{"compound": "melt-quenched amorphous InGaZnO4 (quench rate 270 K/ps)", "system": "O atom (neighbours Ga at 1.89 Å (which has 4 O), Ga at 1.91 Å (4 O), Ga at 1.98 Å (4 O); 1.68 Å from the defect) at an O vacancy (charge +2; the missing O was bonded to 1 In and 2 Ga; nearest metals Ga at 1.6 Å, Ga at 2.1 Å, In at 2.3 Å, In at 3.3 Å and Zn at 3.6 Å), convolved with a 1 eV broadening function, energies calibrated on the observed peak of ZnO", "method": "LAK with a full core hole on r2SCAN geometries", "remark": "not checked against measurements; a learned potential made the glass; includes a lasting rearrangement of the glass", "peak cross-section of the O K-edge absorption (1st of 2 peaks) [Mb]": 1.25, "peak cross-section of the O K-edge absorption (2nd of 2 peaks) [Mb]": 0.46}
{"compound": "a-GaZnO (Ga:Zn = 2:1)", "system": "O atom (neighbours Ga at 1.91 Å (which has 4 O), Ga at 1.97 Å (4 O), Ga at 2.09 Å (5 O), Zn at 2.25 Å (4 O); 2.0 Å from the defect) at an O vacancy (charge +2; the missing O was bonded to 2 Ga and 1 Zn; nearest metals Zn at 1.9 Å, Ga at 1.9 Å, Ga at 3.0 Å, Zn at 3.3 Å and Ga at 3.5 Å), convolved with a 1 eV broadening function, energies calibrated on the observed peak of ZnO", "method": "r2SCAN with a full core hole", "remark": "not checked against measurements; a learned potential made the glass", "peak cross-section of the O K-edge absorption (1st of 2 peaks) [Mb]": 1.43, "peak cross-section of the O K-edge absorption (2nd of 2 peaks) [Mb]": 0.65}